First-principles data

crystal, space group, functional, calculated band-gap energy [eV]
rubidium silver telluride (RbAg3Te2), "C2/m, #12", DD-r²SCANH with spin-orbit coupling, 1.12